crystal, symmetry, case, method, remark, result
Si2CGe(11-20) surface, R3m, t_film = 10.1 Å, optB86b-vdW, -, WF 4.6 eV
ordered WS1.5Se0.5, P-6m2, "Sb_S (site 3 of 3), 1 out of 18", PET-OMat-S (machine-learned potential), doubtful: it includes the strain energy of another functional's geometry, substitution energy 2.1 eV